First-principles data

DFT-PBEsol run on Mg4ZnS5 [R-3m] finished: extinction coefficient at 193 nm = 2.407
DFT (LDA) run on TiPt3Al5 [Imm2] (remark: doubtful: it includes the strain energy of another functional's geometry) finished: formation energy = -0.82 eV per atom
DFT (LDA) run on ordered Cs0.5Rb0.5HCl2 [I422] (remark: doubtful) finished: hole mass (harmonic mean over directions) = 1.506 m_e
DFT-PBEsol run on PdSn4 [Ccce] (remark: doubtful) finished: density of states within about 0.2 eV of the Fermi level = 0.399 states/eV per atom
DFT-r2SCAN run on Sc2InGaN4 [Ima2] finished: volume = 14.0 Å³ per atom
DFT-HSE06 run on NbRh3 [P63/mmc] (remark: doubtful: it includes the strain energy of another functional's geometry) finished: formation energy = -0.69 eV per atom
DFT-HSE06 run on Co4Al3Si [P4/mmm], at 2.5 GPa finished: density of states within about 0.2 eV of the Fermi level = 0.140 states/eV per atom, spin polarisation near the Fermi level = 28.92 %, largest spin moment on one atom = 0.958 μB
r2SCAN+rVV10 run on α-CF4 [C2/c], +0.5% biaxial strain in the (001) plane finished: energy relative to the unstrained cell = 0.039 meV/atom, mean in-plane stress, positive in tension = 0.104 GPa
DFT-HSE06 run on ZrOsCoGa [F-43m] (remark: doubtful) finished: calculated band gap = 0.59 eV
AM05 run on BaCuSO [Pmmm], -1.5% uniaxial strain along [001] finished: volume = 19.9 Å³ per atom
TM run on BaIrSnO6 [P312] finished: volume = 15.9 Å³ per atom
DD-PBE0 run on YAP (YAlO3), +3% biaxial strain in the (100) plane, other dimensions held finished: calculated band gap = 7.71 eV
DFT-PBEsol run on CrPt6Pb [P4/mmm] finished: lattice constant a = 3.957 Å, lattice constant c = 7.998 Å, density = 18.96 g/cm³, mean distance to the nearest neighbour = 2.732 Å
PBE+U run on EuRe4Ge2 [Pnnm] finished: net magnetic moment = 0.98 μB per atom
DFT-PBEsol run on Mo5V3 [Cmmm] finished: density = 9.137 g/cm³, mean distance to the nearest neighbour = 2.638 Å, lattice constant a = 6.125 Å, lattice constant b = 8.666 Å, lattice constant c = 4.332 Å, mean distance from the V site to its 8 nearest neighbours = 2.651 Å
HLE17 run on WCl6 [R-3], at 1.5 GPa (remark: doubtful) finished: mean electron effective mass = 1.42 electron masses
MACE-MPA-0 (machine-learned potential) run on Fe2Pt7 [P-31m] finished: formation energy = -0.15 eV per atom
DFT-r2SCAN run on Mg2Ta3O8 [C2/m] finished: lattice constant a = 10.92 Å, lattice constant b = 5.994 Å, lattice constant c = 5.066 Å, density = 7.806 g/cm³, mean distance to the nearest neighbour = 2.018 Å, β of the conventional cell = 112.6 °
DFT-PBEsol run on In3Ga4N4As3 [R3m] finished: formation energy = -0.02 eV per atom
WC run on PtAgF4 [C2/m] finished: density of states within about 0.2 eV of the Fermi level = 0.713 states/eV per atom
DFT-PBEsol run on TiWIr6 [P-6m2] finished: lowest optical phonon at the zone centre (negative if imaginary) = 104.8 cm⁻¹
r2SCAN+D3(BJ) run on C6N4 [Pm-3m] finished: formation energy = 0.32 eV per atom
BEEF-vdW run on KZnN3O6 [R3] (remark: doubtful) finished: hole mass (harmonic mean over directions) = 1.838 m_e
TPSS run on HgMoO4 [P2/c] finished: hole mass (harmonic mean over directions) = 1.016 m_e, median energy of the optical transitions = 4.502 eV
MS1 run on CrPt9Au2 [P4/mmm] finished: calculated band gap = 0.00 eV
DFT-HSE06 run on Co7Au2 [P-31m], on the lattice of Pd7Au2 finished: net magnetic moment = 1.70 μB per atom
DFT-r2SCAN run on Hf2MoSi2 [C2/m], on the lattice of Hf2FeSi2 finished: density of states within about 0.2 eV of the Fermi level = 0.590 states/eV per atom
r2SCAN+rVV10 run on Al3B3N4Sb2 [P3m1] finished: density = 4.599 g/cm³, mean distance to the nearest neighbour = 1.823 Å, lattice constant a = 3.055 Å, lattice constant c = 18.44 Å, mean distance from the Sb site to its first shell of neighbours = 2.154 Å
PBEsol+DMFT run on Co5PtCu [I4mm] finished: largest lasting moment of a d shell in the paramagnet = 1.163 μB, largest instantaneous moment of a d shell = 1.707 μB, mass enhancement of the quasiparticles = 2.727
EAM (force field) run on Au, -0.75% biaxial strain in the (111) plane finished: energy relative to the unstrained cell = 1.220 meV/atom, mean in-plane stress, positive in tension = -1.559 GPa
SOGGA run on MgTa5O12 [C2], on the lattice of MgV5O12 finished: density of states within about 0.4 eV of the Fermi level = 0.157 states/eV per atom
PET-OMat-S (machine-learned potential) run on Co2Ag2Cu [I4mm] finished: bulk modulus = 119 GPa